Calculated properties

1. Sc4O [Cmce, orthorhombic], (221) facet: DFT (PBEsol) surface energy σ 1.25 J m⁻²
2. ZnSiAsP [I2_12_12_1, orthorhombic], (101) facet: DFT (r2SCAN) surface energy σ 0.95 J m⁻²
3. half-Heusler MgNiSb [F-43m], (110) surface, no spin: DFT (r2SCAN) surface energy σ 1.10 J m⁻²
4. Cu2CdSiTeSe3 [Cm, monoclinic], (111) facet: DFT (r2SCAN) surface energy σ 0.39 J m⁻²
5. Ti3W2O12 [Pbcn, orthorhombic], (010) facet: DFT (r2SCAN) (remark: perhaps lowered by a distortion) surface energy σ 0.72 J m⁻²
6. Y3U2Ru4 [C2/m, monoclinic], (310) facet: DFT (r2SCAN) surface energy σ 1.19 J m⁻²
7. TlAg2GaSe4 [I-4, tetragonal], (001) facet: r²SCAN+rVV10 surface energy σ 0.53 J m⁻²
8. double perovskite Sr2NiUO6, (11-3) facet: r²SCAN+U surface energy σ 1.07 J m⁻²
9. Sc6MnBi2 [P-62m], (21-30) surface: DFT (r2SCAN) surface energy σ 1.04 J m⁻²
10. Ni4TiGeO8 [F-43m], (210) surface: r²SCAN+U surface energy σ 1.71 J m⁻²
11. NdGaSb2 [I-42d, tetragonal], (118) facet: r²SCAN+rVV10 surface energy σ 0.91 J m⁻²
12. UNiAs2 [P4/nmm, tetragonal], (101) facet: DFT (r2SCAN) surface energy σ 1.11 J m⁻²